First-principles data

DFT-HSE06 predicts that CaRhAs (P213) (at 6 GPa) has a density of electronic states g(E) within roughly 0.4 eV on either side of the Fermi level of 0.215 states/eV per atom.
optPBE-vdW predicts that the Nb-Mn-Au compound Nb2MnAu9 (#123) (remark: doubtful) has a V/N of 18.2 Å³ per atom.
DFT-PBEsol predicts that AuGa4Sb (R-3m) has a density of electronic states g(E) within roughly 0.2 eV on either side of the Fermi level of 0.399 states/eV per atom, an elastic tensor component C11 of 63.91 GPa, an elastic tensor component C12 of 41.39 GPa, an elastic tensor component C13 of 59.45 GPa, an elastic tensor component C33 of 95.08 GPa and an elastic tensor component C44 of -4.77 GPa.
LAK predicts that Cs2AgBr7 (cesium silver bromide) (#139) has a theoretical electronic band gap of 0.69 eV.
DFT-HSE06 predicts that ZnGaAsS (#160) (+1.6% biaxial strain parallel to (0001), zero out-of-plane strain) has an average nearest-neighbor distance ⟨d_NN⟩ of 2.403 Å, a minimum first-shell coordination distance d_min of As of 2.446 Å and a longest As bond length in the first coordination shell of 2.462 Å.
DFT-r2SCAN predicts that the V-Co compound VCo3 (#194) (biaxial ε_∥ = -1%, (10-10) plane) has a density of electronic states g(E) within roughly 0.4 eV on either side of the Fermi level of 0.799 states/eV per atom, an elastic strain energy of 3.813 meV/atom and an avg. in-plane stress (+ = tension) of -5.974 GPa.
DFT-PBEsol gives SrCu2O2 (I41/amd) (+2% biaxial strain in the (100) plane) a V/N of 14.7 Å³ per atom.
TASK predicts that ScSF (Pmmn) has a theoretical electronic band gap of 2.57 eV.
PET-OMat-S (machine-learned potential) predicts that the Ti-Ru-Co-Ni compound Ti4RuCo4Ni (#123) has a bulk elastic modulus of 170 GPa.
DFT-r2SCAN predicts that Nb2SbO7F (#65) (biaxial ε_∥ = +3%, (001) plane) has a direction-averaged hole mass m_h (harmonic mean) of 2.434 mₑ, an elastic strain energy of 33.98 meV/atom and an avg. in-plane stress (+ = tension) of 14.31 GPa.
PET-OMat-S (machine-learned potential) gives ordered In0.2Al0.4Ga0.4Sb (#8) (Imm2 atomic arrangement) a V/N of 31.3 Å³ per atom.
DFT (LDA) predicts that Rb2MnH4 (rubidium manganese hydride) (#139) (lattice fixed to that of Rb2MgH4) has a magnetic moment of 0.57 μ_B/atom.